First-principles data

Q: What does r²SCAN give for η-TiNi3?
A: The bulk resistivity at room temperature is 24.0 μΩ cm.

Q: What does r²SCAN give for Sc3Se4 (C2/m)?
A: The bulk resistivity at room temperature is 37.0 μΩ cm.

Q: What does PBEsol give for GdPt3 (Pm-3m)?
A: The bulk resistivity at room temperature is 14.0 μΩ cm.

Q: What does r²SCAN give for Ag4Zn5 (I4/mmm)?
A: The bulk resistivity at room temperature is 5.6 μΩ cm.